First-principles data

| Compound | Space group | Functional | Remark | Formation energy referenced to the P$\bar{1}$ phases of Sc$_{3}$AuO$_{6}$ and In$_{3}$AuO$_{6}$ [meV atom⁻¹] |
|---|---|---|---|---|
| scandium indium gold oxide ScIn$_{2}$AuO$_{6}$ | P$\bar{1}$, No. 2 | r2SCAN+D3(BJ) | doubtful: it includes the strain energy of another functional's geometry | 26.01 |
| scandium indium gold oxide Sc$_{2}$InAuO$_{6}$ | P$\bar{1}$, No. 2 | r2SCAN+D3(BJ) | doubtful: it includes the strain energy of another functional's geometry | 2.079 |